Computed values

| crystal | space group | case | theory | remark | result | experimental value |
|---|---|---|---|---|---|---|
| CoTiF6 | Fm-3m | - | r²SCAN | not the ground state | lattice constant a 7.732 Å; density 3.172 g/cm³; mean distance to the nearest neighbour 1.889 Å; shortest distance from Ti to its first shell of neighbours 1.874 Å; longest distance from Ti to its first shell of neighbours 1.874 Å | - |
| CaO | - | - | r²SCAN | - | lattice constant a 4.809 Å; density 3.349 g/cm³; mean distance to the nearest neighbour 2.405 Å; shortest distance from O to its first shell of neighbours 2.405 Å; longest distance from O to its first shell of neighbours 2.405 Å | a = 4.8 Å (cF8), density = 3.35 g/cm³ (theoretical density) |
| PdPTe | Cm | +1% uniaxial strain along [100] | LDA | - | lattice constant a 6.976 Å; lattice constant b 3.617 Å; lattice constant c 4.585 Å; density 7.622 g/cm³; mean distance to the nearest neighbour 2.466 Å; shortest distance from Te to its first shell of neighbours 2.632 Å | - |
| rhombohedral KNbO3 | - | - | r²SCAN | - | lattice constant a 5.680 Å; lattice constant c 6.984 Å; density 4.595 g/cm³ | KNbO3 (Amm2): density = 4630 kg/m³, or 4.63 g/cm³ (single crystal) |
| Sc3Fe4Ge4 | Immm | - | PBE | - | lattice constant a 3.982 Å; lattice constant b 6.745 Å; lattice constant c 12.84 Å | - |
| RuCo3NiSi10 | Cm | at 12 GPa | r²SCAN | - | lattice constant a 12.38 Å; lattice constant b 3.694 Å; lattice constant c 9.180 Å; density 5.542 g/cm³; mean distance to the nearest neighbour 2.262 Å | - |
| ZrTa5C6 | P-3m1 | - | PBE | - | lattice constant a 3.189 Å; lattice constant c 15.63 Å; density 12.88 g/cm³; mean distance to the nearest neighbour 2.244 Å | - |
| CdAl2Se2Te2 | C2 | +1.5% biaxial strain in the (001) plane | PBEsol | - | lattice constant a 8.427 Å; lattice constant b 11.32 Å; lattice constant c 5.937 Å; density 4.719 g/cm³; mean distance to the nearest neighbour 2.522 Å; shortest distance from Al to its first shell of neighbours 2.423 Å | - |
| AgCu2Sn | Pm | - | r²SCAN | - | lattice constant a 4.840 Å; lattice constant b 4.413 Å; lattice constant c 5.911 Å; density 9.304 g/cm³; mean distance to the nearest neighbour 2.676 Å; β of the conventional cell 90.47 ° | - |
| MoSe2 | - | sheet | PBEsol | - | lattice constant a 3.270 Å; mean distance to the nearest neighbour 2.517 Å; height between the outermost atoms 3.329 Å | - |
| YSc2N3 | P-3m1 | +1% biaxial strain in the (0001) plane | PBEsol | - | lattice constant a 3.289 Å; lattice constant c 15.87 Å; density 4.933 g/cm³; mean distance to the nearest neighbour 2.299 Å; shortest distance from Y to its first shell of neighbours 2.376 Å; longest distance from Y to its first shell of neighbours 2.376 Å | - |
| Ni4MnCu3 | I4/mmm | - | PBE | - | lattice constant a 5.118 Å; lattice constant c 7.013 Å; density 8.685 g/cm³; mean distance to the nearest neighbour 2.519 Å | - |
| chalcopyrite CuInSe2 | I-42d | +1.5% biaxial strain in the (001) plane | PBEsol | - | lattice constant a 5.849 Å; lattice constant c 11.37 Å; density 5.746 g/cm³; mean distance to the nearest neighbour 2.457 Å; shortest distance from Se to its first shell of neighbours 2.401 Å; longest distance from Se to its first shell of neighbours 2.626 Å | unstrained CuInSe2 (chalcopyrite, I-42d): a = 5.8, c = 11.5 Å, density = 5.89 g/cm³ |
| ZrGeSi | C2/c | -2.4% uniaxial strain along [001] | PBEsol | - | lattice constant a 5.128 Å; lattice constant b 8.768 Å; lattice constant c 5.070 Å; density 6.370 g/cm³; mean distance to the nearest neighbour 2.652 Å; shortest distance from Ge to its first shell of neighbours 2.627 Å | - |
| M-type LuTaO4 | C2/c | -1% biaxial strain in the (010) plane | PBE | - | lattice constant a 6.870 Å; lattice constant b 10.97 Å; lattice constant c 4.999 Å; density 9.821 g/cm³; mean distance to the nearest neighbour 1.961 Å; shortest distance from Lu to its first shell of neighbours 2.225 Å | unstrained LuTaO4 (phase not stated): density = 9.75 g/cm³ |
| Pt2SiGe | Pmc2_1 | -0.5% biaxial strain in the (001) plane | PBE | - | lattice constant a 3.671 Å; lattice constant b 6.072 Å; lattice constant c 5.772 Å; density 12.67 g/cm³; mean distance to the nearest neighbour 2.449 Å; shortest distance from Pt to its first shell of neighbours 2.407 Å | - |
| TiSn3S7Te | R3m | +1.5% biaxial strain in the (0001) plane | PBE | - | lattice constant a 7.799 Å; lattice constant c 17.33 Å; density 4.125 g/cm³; mean distance to the nearest neighbour 2.556 Å; shortest distance from Te to its first shell of neighbours 2.938 Å; longest distance from Te to its first shell of neighbours 2.938 Å | - |
| Ti2IrCo2Al | Amm2 | +0.75% biaxial strain in the (100) plane | PBEsol | - | lattice constant a 3.827 Å; lattice constant b 3.791 Å; lattice constant c 10.92 Å; density 9.072 g/cm³; mean distance to the nearest neighbour 2.527 Å; shortest distance from Al to its first shell of neighbours 2.574 Å | - |
| Mn3NiCu2Al6 | P2/m | - | PBE | - | lattice constant a 7.198 Å; lattice constant b 2.797 Å; lattice constant c 8.401 Å; density 5.462 g/cm³; mean distance to the nearest neighbour 2.558 Å; β of the conventional cell 112.9 ° | - |
| YSc4N5 | C2/m | -1% biaxial strain in the (001) plane | r²SCAN | - | lattice constant a 10.66 Å; lattice constant b 3.213 Å; lattice constant c 7.977 Å; density 4.710 g/cm³; mean distance to the nearest neighbour 2.231 Å; shortest distance from N to its first shell of neighbours 2.213 Å | - |
| Ga7AlP2As6 | R3 | +2.4% biaxial strain in the (0001) plane | PBEsol | - | lattice constant a 9.933 Å; lattice constant c 11.73 Å; density 5.101 g/cm³; mean distance to the nearest neighbour 2.413 Å; shortest distance from As to its first shell of neighbours 2.437 Å; longest distance from As to its first shell of neighbours 2.549 Å | - |
| MnFeCo6 | P4/mmm | at 3 GPa | PBEsol | - | lattice constant a 3.430 Å; lattice constant c 6.866 Å; density 9.545 g/cm³; mean distance to the nearest neighbour 2.412 Å; shortest distance from Co to its first shell of neighbours 2.407 Å; longest distance from Co to its first shell of neighbours 2.446 Å | - |
| wurtzite LiF | - | +1% biaxial strain in the (11-20) plane | PBEsol | - | lattice constant a 3.113 Å; lattice constant c 4.849 Å; density 2.138 g/cm³; mean distance to the nearest neighbour 1.868 Å; shortest distance from Li to its first shell of neighbours 1.868 Å; longest distance from Li to its first shell of neighbours 1.881 Å | unstrained LiF (phase not stated): density = 2.601 g/cm³ (single crystal, cubic m3m) |
| MgCdZnO3 | P3m1 | - | PBEsol | - | lattice constant a 3.343 Å; lattice constant c 16.34 Å; density 5.251 g/cm³; mean distance to the nearest neighbour 2.012 Å; shortest distance from Mg to its first shell of neighbours 1.963 Å; longest distance from Mg to its first shell of neighbours 2.016 Å | - |